At the HSE06 hybrid DFT level, the (100) monoclinic Zn<sub>5</sub>Pd<sub>6</sub>Fe surface (#12) (6.5 Å film) (remark: doubtful: it includes the strain energy of another functional's geometry) shows a γ<sub>surf</sub> of 1.23 J m⁻².
According to SevenNet-l3i5 (machine-learned potential), the (101) tetragonal AgY<sub>4</sub> surface (#139) (3.5 Å film) has a γ<sub>surf</sub> of 0.74 J m⁻².
At the PET-MAD-S 1.6 (machine-learned potential) level, the (11-20) surface of MoAs (P-6m2) (10.0 Å film) shows a γ<sub>surf</sub> of 1.87 J m⁻².
According to HISS, the (100) tetragonal NiSr<sub>2</sub>O<sub>3</sub>Cl surface (#129) (5.7 Å film) (remark: doubtful: it includes the strain energy of another functional's geometry) has a γ<sub>surf</sub> of 0.91 J m⁻².
According to HSE06 hybrid DFT, the (11-20) rhombohedral Ge<sub>4</sub>C surface (#166) (5.6 Å film) (remark: doubtful: it includes the strain energy of another functional's geometry) has a γ<sub>surf</sub> of 0.64 J m⁻².
According to r2SCAN meta-GGA, the (010) surface of Sc6Sb5Te (C2/m) (6.2 Å film) has a γ<sub>surf</sub> of 1.24 J m⁻².
At the HSE12 level, the (010) monoclinic GaCa<sub>2</sub>GeAs surface (#11) (4.1 Å film) (remark: doubtful: it includes the strain energy of another functional's geometry) shows a γ<sub>surf</sub> of 0.65 J m⁻².
At the HISS level, the (10-10) trigonal AlK<sub>2</sub>F<sub>6</sub> surface (#164) (9.7 Å film) (remark: doubtful: it includes the strain energy of another functional's geometry) shows a γ<sub>surf</sub> of 0.17 J m⁻².